Computed values

cubic GaSb
functional: vdW-DF3-opt2
lattice constant a: 6.168 Å
observed: a = 6.094 Å (300 K)